| Compound | Case | Method | Remark | Anharmonic wavenumber (Morse estimate) [cm-1] |
|---|---|---|---|---|
| α-cristobalite SiO$_2$(101) slab bearing 4.9 single silanols (≡Si-OH) per square nanometer of surface | band of the O-H stretch of weakly hydrogen-bonded OH bonded to Si (the 2nd highest in wavenumber of 3 such; one mode per cell) at the reacting site after the step Hf-O-H* + ZrCl4 → Hf-O-ZrCl3* + HCl (earlier: HfCl4 binds at O-H and loses Cl as HCl, then H2O replaces the grafted group's Cl with OH, releasing HCl (three times)), 1.6 nm² surface cell | r²SCAN+rVV10 | such values missed their lab check in r2SCAN+rVV10; the product may have lower forms; rough for a hydrogen-bonded group | 3493 |